Simulation summary

r2SCAN+rVV10 run on film of cubic LaB6(111) on fcc Cu(100), coincidence cell 3 finished: work of separation = 2.27 J/m², shortest distance across = 2.03 Å, contact potential = -0.710 eV
r2SCAN+rVV10 with HSE06 band edges run on tetragonal MoO2(001) contact to tetragonal Sr4P2O(001) (remark: this method failed a lab check: a barrier's change between two metals on one substrate) finished: electron barrier = 0.344 eV, hole barrier = 1.56 eV
r2SCAN+rVV10 run on film of orthorhombic InI(001) on β-ZrMo2O8(001) finished: work of separation = 0.341 J/m², shortest distance across = 2.44 Å, interface dipole = -0.189 eV
r2SCAN+rVV10 run on film of fcc Pt(110) on zircon-type HfSiO4(101), coincidence cell 2 finished: shortest distance across = 2.11 Å, interface dipole = 1.03 eV